Calculated properties

Task: estimate the r²SCAN result for BaCaSiSe$_2$S$_2$ (space group #62).
Answer: volume 28.5 Å³/atom